Computed values

Compound & Case & Theory & Remark & Result \\
\hline
amorphous In-Ga-Zn oxide (In:Ga:Zn = 1:3:6) & Zn atom (bonded to 4 O; 2.28 Å from the defect) at interstitial H (charge -1; as a hydroxyl; nearest metals Zn at 2.3 Å, Zn at 2.4 Å, Ga at 2.4 Å, Zn at 2.7 Å and Zn at 2.9 Å) & HSE06 on r2SCAN geometries & such values missed their lab check; a learned potential made the glass; metals trap two of the electrons, and in HSE06 such forms are almost never as stable as charge +1 & ⁶⁷Zn quadrupolar coupling constant C_Q -21.9 MHz \\
H2F3⁻ attack on a Si(OSiH3)2F-OSiH3 cluster representing SiO2 with Si–O bond rupture in aqueous medium & 3 additional explicit water molecules, 1 M etchant, associative mechanism & ωB97M-V/SMD//B3LYP-D4 & this method missed its lab check & relative electronic energy of the pre-reactive complex (separated reactants set to zero) -39.7 kJ/mol; ΔE_elec of TS1 (Si–F formation, H transfer) vs. separated reactants -34.0 kJ/mol; electronic energy of INT (adduct) relative to infinitely separated reactants -66.9 kJ/mol; electronic energy change from the separated reactants to the second transition state, in which the Si–O bond is cleaved and 2 H transfers take place -24.5 kJ/mol; electronic energy ΔE of the product complex referenced to the free reactants -81.9 kJ/mol \\
germanium & Fe(Ge), N↑ − N↓ equivalent to 2 μB at q = 0 and 3 μB at q = -1, higher-lying local minimum at q = -1 & HISS & the spin is unsure; may be a broken-symmetry spin state & offset ΔQ of the potential energy curve minima for charge states 0 and -1 2.06 amu^½ Å; max. atomic displacement, 0/-1 0.08 Å \\
β-silicon nitride & O(i)-O(i) associate, charge -2, on the N site with 3 Si at 1.73 to 1.74 Å, atom: O with 2 Si at 1.61 to 1.76 Å, part of the defect & PBEsol ΔSCF on r2SCAN geometries & such values missed their lab check & O 1s binding energy minus that of oxygen substituting for nitrogen in charge state +1 -4.17 eV \\
otherwise hydrogen-covered silicon (001)-(2×1) surface & reaction SiH2CH3* + H* → SiH2* + CH4(g) (elimination from an adsorbed fragment; the group's CH3 leaves with the other site's H) at the two atoms of one dimer (Si-SiH2CH3 and Si-H), 2.36 nm² surface cell & r2SCAN+rVV10 & not checked against measurements; the path's product lies well above the lowest & reaction energy ΔE_r to the isolated products 2.34 eV; ΔE_r to the adsorbed product state, prior to desorption 2.25 eV; desorption energy of the gaseous product 0.09 eV \\
the CsCl-type RuAl(110) / about 10 Å of melt-quenched Ti3SiN4 / CsCl-type RuAl(110) junction & the lowest in energy of 3 small samples, listed from the bottom up, close-packed rows parallel & GGA-PBEsol & the same calculation in r2SCAN missed its lab check; a learned potential made the glass & rigid work of separation at the weakest rigid cut 4.28 J/m²; relaxed W_sep at the weakest rigid cut 3.13 J/m²; rigid work of separation (between the lower RuAl and the Ti3SiN4) 4.28 J/m²; rigid work of separation (between the Ti3SiN4 and the upper RuAl) 4.60 J/m² \\
dissociative electron attachment to gas-phase COBr yielding O⁻ and CBr & - & B2GP-PLYP-D3(BJ)//ωB97X-D3(BJ) & not checked against measurements & 0 K thermochemical threshold energy 6.20 eV \\
gas-phase dissociative electron attachment e⁻ + SnMe3(dmae) → SnMe3⁻ + dmae & dmae: 2-dimethylaminoethoxo & r2SCAN-D4//ωB97X-D3(BJ) & not checked against measurements & 0 K thermochemical threshold energy 1.66 eV \\
gas-phase dissociative ionization e⁻ + ZrCp2 → ZrCp⁺ + Cp + 2 e⁻ & - & B2GP-PLYP-D3(BJ)//ωB97X-D3(BJ) & not checked against measurements & 0 K thermochemical threshold energy 10.43 eV \\
the gas-phase oxidative addition MoCl4 + H2O → MoH(OH)Cl4 & - & transition-state theory with Eckart tunneling on PBE0-D3(BJ)//ωB97X-D3(BJ) & the same calculation in ωB97M-V missed its lab check on rates; needs a change of spin, so may be far slower; may be far slower at low pressure & log10 of the singlet-channel high-pressure limiting rate coefficient in cm³ molecule⁻¹ s⁻¹ at 100 °C -42.5; log10 of the singlet-channel high-pressure limiting rate coefficient in cm³ molecule⁻¹ s⁻¹ at 200 °C -36.4; log10 of the singlet-channel high-pressure limiting rate coefficient in cm³ molecule⁻¹ s⁻¹ at 300 °C -32.4; log10 of the singlet-channel high-pressure limiting rate coefficient in cm³ molecule⁻¹ s⁻¹ at 400 °C -29.5 \\
SiO2/Si0.75Ge0.25(001) system with the in-plane lattice parameter fixed to that of Si & Si vacancy (charge -1; spin moment 1 μB; 4.8 Å into the Si0.75Ge0.25 from the interface; nearest its centre are Si at 1.8 Å, Ge at 2.0 Å and Si at 2.0 Å) in a stack & PBEsol on HSE06 geometries & atoms' shifts narrowly missed their lab check; one small model of the interface; the alloy is an ordered stand-in & defect-induced initial-state Ge 2p binding-energy shift for one atom 3.9 Å from the defect center (higher-valued of 2 site types at that distance) -0.27 eV; initial-state Si 2p BE with the defect minus that without it, for one atom 3.9 Å from the defect center -0.36 eV; initial-state Si 2p BE with the defect minus that without it, for one atom 4.0 Å from the defect center -0.40 eV; initial-state Si 2p BE with the defect minus that without it, for one atom 4.1 Å from the defect center -0.30 eV \\
aqueous cleavage of the Si-O bond of Si(CH3)3-OSiH3 (a cluster model of a low-k organosilicate) by NH2OH (by its O) & 3 additional explicit water molecules, 1 M etchant, associative mechanism & ωB97M-V/C-PCM//B3LYP-D4 & this method missed its lab check; the change with temperature is unreliable & log10 of the per-bond transition state theory rate in s⁻¹ at 80 °C in 1 M etchant -8.0 \\